First-principles data

formula  symmetry  case  method  remark  result
6-atom Co cluster on the Ta(110) surface  -  lowest total energy among the structures sampled, no cluster-surface reaction  RPBE  the same calculation in r2SCAN+rVV10 missed its lab check; its magnetic state differs between methods  binding energy per atom against isolated adatoms (positive if bound) -0.04 eV; energy to detach one atom as an isolated adatom -0.02 eV; energy per atom relative to the bulk metal 0.02 eV; binding energy per atom against free atoms (positive if bound) 4.33 eV; energy to split into adsorbed clusters of 4 and 2 atoms 0.11 eV; energy to split into adsorbed clusters of 3 and 3 atoms 0.26 eV
HF on the fluorinated (111) surface of bixbyite In$_{2}$O$_{3}$ carrying 10.1 F atoms per nm²  -  0.56 intact molecules per nm²  HSE06-D3//r2SCAN+rVV10  not checked against measurements; one of several forms of this termination  adsorption energy (negative if bound) -1.03 eV
titanium disilicide  No. 70  vacancy-mediated migration of Ru, on the Ti sublattice, in a pair with one Ti vacancy, cell setting with a < b < c  PBEsol on r2SCAN geometries  not checked against measurements; an upper bound; activation energies built on it missed their lab check  migration barrier (along [011]) 4.27 eV; upper bound on the migration barrier (in all three dimensions) 4.93 eV; top of the highest hop in which the guest moves (above the lowest guest-vacancy pair) 4.24 eV
the gas-phase dissociative electron attachment e⁻ + Ru(iPrCp)2 → Ru(iPrCp) + iPrCp⁻  -  -  ωB97M-V//ωB97X-D3(BJ)  not checked against measurements  thermochemical threshold energy at 0 K 4.26 eV
the reaction CH2C* → CH2* + C* on Ni/Si-terminated NiSi(111)  -  -  r2SCAN+rVV10//rev-vdW-DF2  the same calculation in rev-vdW-DF2 missed its lab check; the saddle has no imaginary mode on a rigid slab  activation barrier from the adsorbed reactant 2.24 eV
In-Ga-Zn oxide (amorphous, 5:1:6 metal atomic ratio)  -  O atom (bonded to 4 In; 2.32 Å from the defect) at interstitial H (charge +1; as a hydroxyl; nearest metals Zn at 2.3 Å, Zn at 2.5 Å, In at 2.5 Å, In at 2.7 Å and In at 2.9 Å)  HSE06 on r2SCAN geometries  such values missed their lab check; a learned potential made the glass  quadrupole coupling C_Q of ¹⁷O 1.92 MHz
pristine anatase TiO$_{2}$(101)  -  ordered monolayer of the alcohol C4H10O (R-OH → RO* + H*, R = butyl, H* on a surface anion)  BEEF-vdW on rev-vdW-DF2 geometries  this kind of calculation missed its lab check; at one density or more, protons moved, so the layer isn't quite the equation's product  packing density with the lowest energy per molecule (out of 2.58, 3.45 and 5.17) 3.45 molecules/nm²
amorphous HfO2 with 6.7 OH per nm²  -  reaction OH* + Si(nBu)(OH)3 → C4H11O3Si* + H2O (Si(nBu)(OH)3 = butyltrihydroxysilane), 1.19 nm² cell  r2SCAN+rVV10  not checked against measurements; one patch of a glass that a learned potential made  reaction energy (from the separated reactants to the adsorbed products) -2.07 eV; reaction energy (from the separated reactants to the separated products) -1.00 eV; desorption energy of the gaseous product 1.08 eV
gas-phase DEA reaction SeI$_{2}$ + e⁻ → SeI⁻ + I  -  -  PBE0-D3(BJ)//ωB97X-D3(BJ)  not checked against measurements  thermochemical threshold energy at 0 K -0.80 eV
InP  F-43m  in tension along [110], other stresses relaxed  RPBE  not checked against measurements  engineering tensile strain at the peak stress 25 %
adsorbed SiI$_{2}$ on Mo(111)  -  -  rev-vdW-DF2  -  shortest bond from adsorbate I to surface Mo 2.79 Å; shortest bond from adsorbate Si to surface Mo 2.44 Å; longest I-Si bond length within the adsorbate 2.77 Å
pristine ruthenium (0001) substrate  -  surface Ru atom (bonded to 9 Ru, and to Ti of the adsorbate; level with the adsorbate-free surface's top heavy atom) beside the adsorbed product of the step TiCl4 → TiCl3* + Cl*, 0.99 nm⁻² coverage  RPBE ΔSCF on r2SCAN+rVV10 geometries  its lab check passed, but had no case like this; the product may have lower forms  core-level Ru 3d5/2 binding energy (from the Fermi level, calibrated to one measured line) 279.61 eV; core-level Ru 3d5/2 binding-energy shift (relative to the substrate's own line) -0.38 eV
formation of Hf(N(CH$_{3}$)$_{2}$)I3 and SiH$_{3}$I from HfI$_{4}$ and SiH$_{3}$N(CH$_{3}$)$_{2}$ by gas-phase ligand exchange  -  -  ωB97X-D3(BJ)  -  activation entropy at 298 K and 1 bar (from separated reactants, singlet path) -186.6 J/(mol K); zero-point contribution to the activation enthalpy (from separated reactants, singlet path) 4.6 kJ/mol
the aqueous cleavage of the Si-O bond of Si(NHSiH3)(OSiH3)(OH)-OSiH3 (a cluster model of silicon oxynitride) by OH⁻  -  3 further explicit waters, etchant at 1 mol/L, associative path  LC-ωPBE-D3(BJ)/SMD//B3LYP-D4  this method missed its lab check; the change with temperature is unreliable  log10 of the Eyring rate per bond in s⁻¹ (80 °C, 1 mol/L of etchant) 4.5
reaction cyclo[CCCHCHCHCH]* → CCHCHCHCHC* on Ru/Si-terminated CsCl-type RuSi(110)  -  -  harmonic transition-state theory on RPBE//rev-vdW-DF2  -  log10 of the forward rate constant in s⁻¹ (200 °C) -2.3; log10 of the forward rate constant in s⁻¹ (300 °C) 0.4; log10 of the forward rate constant in s⁻¹ (400 °C) 2.2; log10 of the backward rate constant in s⁻¹ (300 °C) 10.0
substitutional N on the O site in amorphous Ga-Zn-O (Ga:Zn = 1:2)  -  O site originally coordinated by two Ga at 1.86 and 1.87 Å and one Zn at 2.00 Å  HSE06  a learned potential made the glass; not checked against measurements, and a related check on crystals missed; a single hole may be bound too weakly; one site in one model  transition level below conduction band (+1/0) 1.13 eV; transition level below conduction band (0/-1) 1.26 eV; transition level above valence band (+1/0) 1.66 eV; transition level above valence band (0/-1) 1.54 eV